Calculated properties

Formula  Space group  Theory  m_e* [m_e]
CoLi₃Na₂O₄  Pnnm  r2SCAN+U  48.00
spinel In₂ZnO₄  Fd-3m  r²SCAN  0.22
C₁₄H₁₀Br₂Cu₂N₄  P2₁/c  r2SCAN+rVV10  2.20
Zn₂MgN₂  P-3m1  r²SCAN  0.12
LaAcFeN3  P21/m  r²SCAN  1.10
BSeF  R3m  r2SCAN+rVV10  0.38
PaAc₂K₂Te₆  C2/m  r2SCAN+rVV10  4.40
chalcopyrite BeGeN₂  -  r²SCAN  0.38
AmCs₄O₆  R-3c  r²SCAN  20.00
LaPS4  P21/m  r2SCAN+rVV10  0.70
Tl2PmSmSe4  P2/m  r2SCAN+rVV10  0.79
AlBiTeO₆  P-31c  r²SCAN  0.52
Ni₂ZnTeO₆  Pnnm  r2SCAN+U  0.36
Hg₂CsBr  P2₁/m  r2SCAN+rVV10  0.36
Ru₂CoBa₃O₉  Cmcm  r2SCAN+U  26.00
AlGaSrSe₄  P4/nbm  r2SCAN+rVV10  0.33